Calculations on the reaction Hf(hfac)* + 3 F* → Hf vacancy + HfF3(hfac)(g) at a top Hf atom (originally bonded to 6 F) on HfF4(-111) (1.78 nm² cell) with ωB97M-V//r2SCAN+rVV10 (remark: not checked against measurements) yield a desorption energy of the etch product of 3.42 eV.
With r2SCAN ΔSCF, we obtain for an O atom (neighbours Zn at 2.05 Å (which has 4 O), In at 2.10 Å (4 O), In at 2.15 Å (6 O), In at 2.17 Å (4 O); 2.68 Å from the defect) at an O vacancy with one H 2.2 Å away (charge -1; as H on metal; the missing O was bonded to 3 In and 1 Ga; the metals nearest to the vacant site are Ga at 1.6 Å, In at 2.2 Å, In at 2.5 Å, In at 2.5 Å and Ga at 3.4 Å) in amorphous In-Ga-Zn oxide (In:Ga:Zn = 2:1:2) (remark: not checked against measurements; a learned potential made the glass; it may ionize in a larger cell; metals trap two of the electrons, and in HSE06 such forms are almost never as stable as charge +1; without the cell's charged background, about 0.2 eV higher per unit of positive charge) a core-level O 1s binding-energy shift (relative to its element's mean in the defect-free film) of 0.71 eV.
Calculations on the recoil ejection of SiF3 from the surface of reconstructed amorphous SiO₂ with OH, plus 5.5 HF per nm² (whole SiF₃ group kicked along the outward surface normal, 2 Si–O bonds to the surface, group's Si atom 1.77 Å below the topmost atom, 1.45 nm² cell, 0 K) with RPBE on r2SCAN geometries (remark: not checked against measurements; a learned potential made the glass) yield a frozen-atom removal energy (to take neutral SiF3 far away with every atom frozen) of 8.03 eV.
With r2SCAN+rVV10, we obtain for a shorted MIM capacitor with a wurtzite Al₀.₆₇Sc₀.₃₃N(0001) dielectric and Mo(110) electrodes (8 cation planes thick, ordered alloy with zigzag chains of the rarer cation, bcc Mo strained to fit the film, abrupt single-domain model, with Nb in place of the metal of the electrode's first plane at its top interface, polarized away from the top interface, at the interface that the polarization points toward) (remark: not checked against measurements) an areal density of contacts from the film's Sc to the electrode's Mo of 15.7 per nm², a shortest length of contacts from the film's Sc to the electrode's Mo of 2.76 Å, a mean length of contacts from the film's Sc to the electrode's Mo of 3.41 Å, an areal density of contacts from the film's Al to the electrode's Mo of 19.3 per nm², a shortest length of contacts from the film's Al to the electrode's Mo of 2.76 Å and a mean length of contacts from the film's Al to the electrode's Mo of 2.99 Å.